Simulation summary

## Ca2Mg2In (I4/mmm)
r2SCAN results
magnetic moment per atom: 0.00 μ_B/atom

## K2TiO2F2 (Imm2)
r2SCAN+rVV10 results
magnetic moment per atom: 0.00 μ_B/atom

## CaF₆Si (R-3m, No. 166)
r2SCAN results
magnetic moment per atom: 0.00 μ_B/atom

## Li8BaPd (Fm-3m)
r2SCAN results
magnetic moment per atom: 0.00 μ_B/atom

## ThSeS (Pnma)
r2SCAN+rVV10 results
magnetic moment per atom: 0.00 μ_B/atom

## alpha-TiNI (Pmmn)
r2SCAN results
magnetic moment per atom: 0.00 μ_B/atom

## CaIn₅N₂ (R-3m, No. 166)
r2SCAN+rVV10 results
magnetic moment per atom: 0.00 μ_B/atom

## LaMg2P2 (P-3m1)
PBE results
magnetic moment per atom: 0.00 μ_B/atom

## BiHo₂O₃Tb (C2/m, No. 12)
r2SCAN results
remark: 4f moments left out
magnetic moment per atom: 0.00 μ_B/atom

## Ti6PtTe (Pm-3)
r2SCAN results
magnetic moment per atom: 0.00 μ_B/atom

## Ge₂I₃SbTe₂ (R3m, No. 160)
r2SCAN+rVV10 results
magnetic moment per atom: 0.00 μ_B/atom

## ILuS (Pmmn, No. 59)
HSE06+D3 results
magnetic moment per atom: 0.00 μ_B/atom

## InPd₂Ti₂ (P4/mbm, No. 127)
r2SCAN results
magnetic moment per atom: 0.00 μ_B/atom

## Rh2O3 (Pbcn)
r2SCAN results
magnetic moment per atom: 0.00 μ_B/atom

## Cl₃GeTl (R3c, No. 161)
rev-vdW-DF2 results
magnetic moment per atom: 0.00 μ_B/atom

## CsO₆ScSn₂ (P2/m, No. 10)
r2SCAN+rVV10 results
magnetic moment per atom: 0.00 μ_B/atom

## Na₆SbSn (P-6m2, No. 187)
PBEsol results
magnetic moment per atom: 0.00 μ_B/atom

## AlGaNi₂ (Fm-3m, No. 225)
r2SCAN results
magnetic moment per atom: 0.00 μ_B/atom

## P3N3Cl6 (R32)
r2SCAN+D4 results
magnetic moment per atom: 0.00 μ_B/atom

## MgAl2Te2S2 (R-3m)
r2SCAN+rVV10 results
magnetic moment per atom: 0.00 μ_B/atom

## CoInRh₂ (Fm-3m, No. 225)
r2SCAN results
magnetic moment per atom: 0.72 μ_B/atom

## Pb2CrS2Br2 (I4/mmm)
r2SCAN+rVV10 results
magnetic moment per atom: 0.00 μ_B/atom

## Rb2LiGaF6 (Fm-3m)
r2SCAN results
magnetic moment per atom: 0.00 μ_B/atom

## BiF₅Hg₂ (Pmc2₁, No. 26)
r2SCAN results
magnetic moment per atom: 0.00 μ_B/atom

## CKN₄ (C2/m, No. 12)
HSE06+D3 results
magnetic moment per atom: 0.00 μ_B/atom

## CeClN (P4/nmm, No. 129)
r2SCAN results
magnetic moment per atom: 0.00 μ_B/atom

## CuFSSr (Cmme, No. 67)
r2SCAN results
magnetic moment per atom: 0.00 μ_B/atom

## monoclinic InSe
r2SCAN+rVV10 results
magnetic moment per atom: 0.00 μ_B/atom

## LuSCl (Pbcn)
r2SCAN+rVV10 results
magnetic moment per atom: 0.00 μ_B/atom

## Be2ZnAs2 (P-3m1)
r2SCAN results
magnetic moment per atom: 0.00 μ_B/atom

## B₂C₂Li₃Rh (R-3m, No. 166)
r2SCAN results
remark: the magnetic order is undecided
magnetic moment per atom: 0.04 μ_B/atom

## AuPd₃SeTl₂ (I4/mmm, No. 139)
r2SCAN+rVV10 results
magnetic moment per atom: 0.00 μ_B/atom